We ran rev-vdW-DF2//r2SCAN+rVV10 on tetrakis(dimethylamido)hafnium adsorbed on a full inhibitor layer of hexafluoroacetylacetone (enol) (bound by Hhfac + OH* → C5HO2F6* + H2O; 2.5 per nm²) on amorphous HfO₂ with 6.7 OH/nm² (in-plane cell area 1.19 nm²) (remark: not checked against measurements; one patch of a glass that a learned potential made) and found that its molecular adsorption energy (negative if bound) is -0.55 eV.

We ran transition-state theory on optB88-vdW//r2SCAN+rVV10 on MoCl5 adsorbed on a full inhibitor layer of bis(dimethylamino)dimethylsilane (bound by SiMe2(NMe2)2 → SiC4H12N* + C2H6N*; 1.1 per nm²), less one molecule per cell, on bare TiN(100) slab (in-plane cell area 1.78 nm²) (remark: not checked against measurements; with estimated vibrations) and found that its Arrhenius activation energy of molecular desorption (400 °C) is 6.07 eV, its log10 of the rate constant of molecular desorption in s⁻¹ (250 °C) is -39.2, its log10 of the rate constant of molecular desorption in s⁻¹ (400 °C) is -26.2 and its log10 of the rate constant of molecular desorption in s⁻¹ (550 °C) is -17.9.

When the reaction SiH2Cl* → SiH2* + Cl* (further dissociation; following SiH2Cl2 → SiH2Cl* + Cl*; the grafted Si is bonded to three Cu of the surface) on clean Cu(111) (in-plane supercell area 0.88 nm²) is calculated with rev-vdW-DF2//r2SCAN+rVV10 (remark: not checked against measurements), the activation barrier is 0.35 eV and the reverse barrier is 0.18 eV.

We ran harmonic transition-state theory on rev-vdW-DF2 on the process MoO(NH)Cl₂(a) → MoO(HCl)NCl(a) on a β-Mo₂N(001) slab terminated by Mo/N (remark: this method missed its lab check on barriers; a bond is so stretched that an adsorbate may be little more than its pieces) and found that its log10 of the backward rate constant in s⁻¹ (300 °C) is 11.5.

We ran PBEsol ΔSCF on r2SCAN+rVV10 geometries on a surface W atom (bonded to H and 10 W, and to S of the adsorbate; 0.1 Å above the adsorbate-free surface's top heavy atom) beside reacted PhSH (split into C6H5S (on W) and H (on W)) on clean W(110) (surface coverage 0.88 nm⁻²) (remark: its lab check passed, but had no case like this; other products may be lower) and found that its core-level W 4f7/2 binding energy (from the Fermi level, calibrated to one measured line) is 31.32 eV and its core-level W 4f7/2 binding-energy shift (relative to the substrate's own line) is -0.07 eV.

When a Ga atom (with a share of the trapped electrons; neighbours O at 1.86, 1.89 and 1.97 Å; nearest metal Zn at 2.49 Å; 1.37 Å from the defect) at an O vacancy (charge 0; the missing O was bonded to 1 In, 1 Ga and 1 Zn; nearest metals Ga at 1.4 Å, Zn at 1.8 Å, In at 2.2 Å, Zn at 3.0 Å and In at 3.5 Å) in amorphous InGaZnO₄ with a low mass density of 5.24 g cm⁻³ is calculated with r2SCAN meta-GGA (remark: not checked against measurements; a learned potential made the glass; with the core hole its sign may differ), the initial-state Ga 1s binding-energy shift (relative to its element's mean in the defect-free film) is -0.09 eV and the initial-state Ga 1s binding-energy shift (relative to the same atom without the defect) is 0.15 eV.

When an In atom (bonded to 6 O; 3.78 Å from the defect) at interstitial H (charge -1; as H on metal; nearest metals Zn at 1.6 Å, In at 2.0 Å, Zn at 2.8 Å, Zn at 3.5 Å and Zn at 3.6 Å) in amorphous oxide with a metal composition of In:Ga:Zn = 2:1:2 is calculated with r2SCAN meta-GGA (remark: such values missed their lab check, which had only other elements; a learned potential made the glass; usually not the lowest form at this charge), the quadrupole coupling C_Q of ¹¹⁵In is -264 MHz and the field-gradient asymmetry η is 0.15.

We ran B2GP-PLYP-D3(BJ)//ωB97X-D3(BJ) on the gas-phase electron-impact dissociative ionization CF₃CN + e⁻ → CN⁺ + CF₃ + 2e⁻ (parent molecule: trifluoroacetonitrile) (remark: this method's mean absolute error is over its lab check's limit) and found that its thermochemical threshold energy at 0 K is 18.92 eV.

When the gas-phase ligand exchange MoCl5 + Zn(C2H5)2 → Mo(C2H5)Cl4 + Zn(C2H5)Cl is calculated with transition-state theory with Eckart tunneling on ωB97M-V//ωB97X-D3(BJ) (remark: not checked against measurements; overstated, as the saddle lies below the reactants), the log10 of the rate constant in cm³ molecule⁻¹ s⁻¹ (100 °C, high-pressure limit) is -13.6, the log10 of the rate constant in cm³ molecule⁻¹ s⁻¹ (200 °C, high-pressure limit) is -14.1, the log10 of the rate constant in cm³ molecule⁻¹ s⁻¹ (300 °C, high-pressure limit) is -14.5 and the log10 of the rate constant in cm³ molecule⁻¹ s⁻¹ (400 °C, high-pressure limit) is -14.7.

We ran PBE0-D3(BJ)//ωB97X-D3(BJ) on the gas-phase dissociative ionization e⁻ + CH2C≡CH → CH2C⁺ + CH + 2 e⁻ (parent molecule: propargyl radical) (remark: not checked against measurements) and found that its thermochemical threshold energy at 0 K is 18.30 eV.

We ran ωB97M-V//ωB97X-D3(BJ) on the gas-phase ion-pair formation e⁻ + Al(tBu) → Al⁺ + tBu⁻ + e⁻ (remark: not checked against measurements) and found that its thermochemical threshold energy at 0 K is 8.31 eV.

We ran DFT (PBEsol) on Zr-doped t-HfO₂ (P42/nmc) at 50% of cation sites, with dopants filling successive neighbouring cation planes perpendicular to the polar-phase c axis (unstrained Hf₁₆Zr₁₆O₆₄ supercell) and found that its shortest edge of the pseudocubic cell is 5.057 Å, its middle edge of the pseudocubic cell is 5.057 Å and its longest edge of the pseudocubic cell is 5.173 Å.